Simulation summary

1. BaCaCuZn4Ge3 (P-4m2), (001) biaxial strain, ε = -3%: PET-OMat-S (machine-learned potential) volume 19.9 Å³/atom
2. SnS2O6 (P-3m1): rev-vdW-DF2 (remark: doubtful: two programs disagree under rev-vdW-DF2) hole mass (harmonic mean over directions) 3.573 m_e
3. magnesium gallium vanadium oxide (Mg2GaVO6) (R3): TM volume 10.0 Å³/atom
4. ruthenium germanide (RuGe) (C2/m): PET-OMAD-S (machine-learned potential) volume 14.9 Å³/atom
5. lithium tantalum selenide (LiTaSe3) (R3c): PBEsol elastic Debye temperature 215.1 K
6. B1 NbC, (110) biaxial strain, ε = +0.8%: WC density of states within about 0.2 eV of the Fermi level 0.374 states/eV per atom, mean Fermi velocity 7.907 10⁵ m/s
7. intermetallic TiPdAu (I4mm): SOGGA bulk modulus 192 GPa
8. 1T-WS2 (P-3m1): HSE06 density of states within about 0.2 eV of the Fermi level 0.282 states/eV per atom, mean Fermi velocity 5.491 10⁵ m/s